Calculated properties

According to r2SCAN, TaNbAs₄ (Cm) has a C11 of 333 GPa, a C12 of 60.4 GPa, a C13 of 70.5 GPa, a C22 of 234 GPa, a C23 of 81.3 GPa and a C33 of 270 GPa. At the r²SCAN+rVV10 level, C₉H₁₀AgNO₃ (P2₁) shows a C46 of 0.7 GPa. At the r²SCAN+rVV10 level, C₇H₇BrN₂O (P2₁) shows a C11 of 38.0 GPa, a C12 of 9.4 GPa, a C13 of 8.9 GPa, a C22 of 15.8 GPa, a C23 of 13.9 GPa and a C33 of 16.5 GPa. According to r²SCAN+rVV10, PbCu(SO₄)(OH)₂ (P2₁/m) has a C11 of 88.1 GPa, a C12 of 25.5 GPa, a C13 of 30.5 GPa, a C22 of 112 GPa, a C23 of 35.7 GPa and a C33 of 90.9 GPa. According to r2SCAN, SiS₂ (I2₁2₁2₁) has a C11 of 95.0 GPa, a C12 of 3.2 GPa, a C13 of 56.7 GPa, a C22 of 42.7 GPa, a C23 of 20.8 GPa and a C33 of 67.8 GPa. According to r2SCAN, CaLaPt4Sn2 (P-6m2) has a C11 of 178 GPa, a C12 of 109 GPa, a C13 of 58.5 GPa, a C33 of 107 GPa and a C44 of 40.7 GPa. According to r2SCAN, MgCoSi₂ (Cmcm) has a C11 of 239 GPa, a C12 of 44.1 GPa, a C13 of 151 GPa, a C22 of 192 GPa, a C23 of 48.4 GPa and a C33 of 173 GPa. According to r²SCAN+rVV10, Se₂F (P1) has a C24 of -3.5 GPa, a C25 of 5.0 GPa, a C26 of 1.0 GPa, a C34 of 1.8 GPa, a C35 of 8.5 GPa and a C36 of -2.6 GPa.